Calculated properties

tetragonal CRu2YZn2 in P4/mmm, No. 123 / SevenNet-0 (machine-learned potential) / E_form: -0.33 eV atom⁻¹
tetragonal AsGaPt2Zr2 in I-42d, No. 122 / r2SCAN / calculated direct gap Eg,dir: 1.266 eV
cubic AlCo3 in Fm-3m, No. 225 / EAM (force field) / mean atomic volume: 10.8 Å³ per atom
trigonal Cd2HgS6Zn3 in P3m1, No. 156, +2% equibiaxial strain in (10-10), other strain components zero / r2SCAN / softest optical mode frequency at q = 0 (negative if unstable): 24.63 cm^-1
trigonal CTaZr in P31m, No. 157 / SevenNet-0 (machine-learned potential) / softest optical mode frequency at q = 0 (negative if unstable): 78.38 cm^-1
Cd4SeSPo2 in I-4 / PBEsol / E_form: -0.37 eV atom⁻¹
cubic Cl6Cs2KRh in Fm-3m, No. 225 / HSE06 / calculated direct gap Eg,dir: 3.285 eV
CoPt2Ni in P2/m / HSE06 / magnetic moment per atom: 0.88 Bohr magnetons per atom
monoclinic Cu4ScY in C2/m, No. 12 / PBEsol / ⟨d⟩ from the Cu site to its 10 NNs: 2.765 Å
monoclinic CaI6MgRb2 in Pm, No. 6 / r²SCAN+rVV10 / mean radius of the first coordination shell around the rubidium site: 3.741 Å
LaAgMoWO8 in I-4 / PBEsol / θD from elastic constants: 259.9 K
MnCo5Pd2 in I4/mmm / HSE06 / density of electronic states g(E) within roughly 0.2 eV on either side of the Fermi level: 0.260 states/eV per atom / electron spin polarization in an energy window around EF: -26.80 % / maximum local spin moment: 4.106 μ_B